interstitial H in amorphous InGaZnO4 of low density (5.53 g/cm³), Fermi level at the conduction band minimum, against ½H2
functional: HSE06
remark: a learned potential made the glass; not checked against measurements
standard deviation over samples of the formation energy at the most stable site, charge +1: 0.13 eV
standard deviation of the per-sample minimum formation energy over sites for q = -1 (non-hydride configurations excluded at q = -1): 0.25 eV

gallium mononitride, tungsten at the gallium position, charge +3, no free-carrier scattering, 1e20 defects/cm³
functional: r2SCAN + T-matrix and Boltzmann transport
remark: this method missed its lab check on dopants that give free carriers; the defect's scattering is probably a little low
average phonon-defect scattering rate at 1 THz due to force-constant changes only: 0.056 ns⁻¹
average phonon-defect scattering rate at 1.5 THz due to force-constant changes only: 0.30 ns⁻¹
average phonon-defect scattering rate at 2 THz due to force-constant changes only: 1.0 ns⁻¹
average phonon-defect scattering rate at 3 THz due to force-constant changes only: 6.3 ns⁻¹
average phonon-defect scattering rate at 4 THz due to force-constant changes only: 33 ns⁻¹
average phonon-defect scattering rate at 6 THz due to force-constant changes only: 84 ns⁻¹

the gas-phase dissociative ionization e⁻ + LuOCl → LuO + Cl⁺ + 2 e⁻
functional: ωB97M-V//ωB97X-D3(BJ)
remark: not checked against measurements
thermochemical reaction threshold ΔE(0 K): 17.54 eV

first transition state in the aqueous cleavage of the Si-Si bond of SiH2(OH)-Si(GeH3)3 (a cluster model of SiGe) by HF2⁻, 3 further explicit waters, etchant at 1 mol/L, associative path; at this point: Si-F forms
functional: ωB97M-V/SMD//B3LYP-D4
Wiberg bond order (WBO) of the silicon–silicon bond to the leaving group: 0.93
IAO charge on the central Si atom: 0.92 e
IAO charge q(Si) of the leaving atom: -0.08 e
Si-F WBO (bond being formed): 0.15

diffusion of the Si self-interstitial along the metastable form of the coincidence interface of Si-terminated NiSi2(111) with N-terminated TiN(111), matched at 7:12 surface cells, rotated by 10.9°, TiN strained by -2.8% and -2.8%
functional: PBEsol
remark: the same calculation in r2SCAN missed its lab check; an idealized interface; the defect's lowest form includes an antisite, and might come apart; the clean interface may be only metastable
defect segregation energy with respect to bulk NiSi2 (negative = bound): -4.27 eV

antipolar orthorhombic (Pbca) ZrO2 with Al on 6.25% of the cation sites and compensating vacancies on 1.56% of the O sites, clamped to the polar phase's (111) plane at -2% biaxial strain, in its own lowest orientation, one quasi-random Zr30Al2O63 cell
functional: PBEsol
remark: not checked against measurements
min(apc, bpc, cpc): 4.999 Å
middle pseudocubic lattice parameter: 5.042 Å
longest pseudocubic lattice parameter: 5.180 Å

gas-phase reaction Ti(MeCp)(NMe2)3 → Ti(MeCp)(NMe2)2 + NMe2
functional: r2SCAN-D4//PBE0-D3(BJ)
remark: not checked against measurements
reaction enthalpy for bond cleavage at 298 K: 272.3 kJ mol⁻¹

reaction MoH(NH2)Cp2* + H* → Mo(NH2)Cp2* + H2* on Mo/N-terminated β-Mo2N(001)
functional: optB88-vdW//rev-vdW-DF2
remark: this method puts whole depositions too far uphill
reaction energy with each species adsorbed separately: 0.32 eV

β-Si3N4(0001) (6.0 NH2/nm², 6.0 NH/nm²), Si atom (in SiH2; bonded to 2 H, and to 2 N of the surface) of the adsorbed product of the step N-H* + N-SiH3* → (N)2SiH2* + H2 (earlier: SiH3(NiPr2) binds at N-H and loses NiPr2 as HNiPr2), coverage 0.67 per nm²
functional: HSE06 ΔSCF on r2SCAN+rVV10 geometries
remark: not checked against measurements; the product may have lower forms
chemical shift of the silicon 2p3/2 binding energy relative to silicon bound to 3 H and N in SiH3(NiPr2) vapour: -1.73 eV

bare Mo(110) slab, reaction [O]* + Mo(CO)6 → [O]Mo(CO)5* + CO at a full inhibitor layer of butanoic acid (bound by nPrCOOH → C4H7O* + O* + ½ H2; 3.9 per nm²), 1.54 nm² cell
functional: rev-vdW-DF2//r2SCAN+rVV10
remark: not checked against measurements
energy of the adsorbed products relative to the separated reactants: 0.97 eV

reaction Ni(iPr-dad)2(g) + 2/3 Si3H8(g) → NiSi2(s) + iPr-dad(g) + CH3CHCH2(g) + CH2CCH2(g) + 2 HCN(g) + 14/3 H2(g), iPr-dad: 1,4-diisopropyl-1,4-diazabutadiene
functional: ωB97M(2) with measured sublimation enthalpies and rev-vdW-DF2's formation energy of the solid
remark: the same calculation in ωB97M-V missed its lab check
change in enthalpy on reaction, ΔH, at 298 K: 3.71 eV

reaction Ru(EtCp)(dmpd)* + O* → Ru(EtCp)* + CH3C(CH2)CHC(CH3)CH2O* on Ru(0001), dmpd: 2,4-dimethylpentadienyl
functional: harmonic transition-state theory on RPBE//rev-vdW-DF2
remark: an adsorbed state has a lower form, perhaps behind a barrier; the path may rise further; a lower path, on which other bonds change too, may exist; only an estimate, as no saddle converged
log₁₀(k1/s⁻¹), forward step, per site with θ = 1 for each adsorbed reactant, T = 200 °C: -2.9
log₁₀(k1/s⁻¹), forward step, per site with θ = 1 for each adsorbed reactant, T = 300 °C: -0.3
log₁₀(k1/s⁻¹), forward step, per site with θ = 1 for each adsorbed reactant, T = 400 °C: 1.5

[Zn(CH3O3S)(H2O)5]⁺ in aqueous solution, octahedral, singlet, ligand bound by 1 sulfuryl O; ligand, in any protonation state: methanesulfonate
functional: B3LYP-D4/C-PCM with no outer waters
bond length from Zn to the ligand's sulfuryl O: 2.120 Å
d_min(Zn–OH2): 2.120 Å
longest Zn–OH2 bond length: 2.139 Å

the reaction CH3I* → CH3* + I* on Si-terminated TiSi(210) (axes b < c < a)
functional: harmonic transition-state theory on r2SCAN+rVV10//rev-vdW-DF2
remark: the same calculation in rev-vdW-DF2 missed its lab check on barriers
log10 of the forward rate constant in s⁻¹ at 200 °C: 3.9
log10 of the forward rate constant in s⁻¹ at 300 °C: 5.4
log10 of the forward rate constant in s⁻¹ at 400 °C: 6.4
base-10 logarithm of the per-site reverse rate constant in s⁻¹ at 300 °C and unit coverages: -2.2
base-10 logarithm of the reactive sticking coefficient at 300 °C: -1.9

bare W(110), reaction SiMe2(nOct)(NMe2) → SiC11H26N* + CH3* (SiMe2(nOct)(NMe2) = (dimethylamino)dimethyl(octyl)silane), 1.48 nm² cell, gas at 10 Pa
functional: transition-state theory on optB88-vdW//r2SCAN+rVV10
remark: r2SCAN+rVV10 missed its lab check on sticking probabilities; crowded by its periodic images; with estimated vibrations
log10 of the net rate per site in s⁻¹ at 150 °C, ignoring competing reactions: 2.3
log10 of the net rate per site in s⁻¹ at 250 °C, ignoring competing reactions: 3.8
log10 of the net rate per site in s⁻¹ at 350 °C, ignoring competing reactions: 4.0
log10 of the net rate per site in s⁻¹ at 450 °C, ignoring competing reactions: 2.0

amorphous InGaZnO_x (In/Ga/Zn molar ratio 4/2/3), Zn atom (bonded to 4 O; 3.84 Å from the defect) at interstitial H (charge -1; as H on metal; nearest metals In at 1.9 Å, In at 1.9 Å, Ga at 2.8 Å, Ga at 2.9 Å and In at 3.2 Å)
functional: HSE06 on r2SCAN geometries
remark: such values missed their lab check; a learned potential made the glass; usually not the lowest form at this charge
⁶⁷Zn NMR quadrupolar coupling parameter C_Q: 22.9 MHz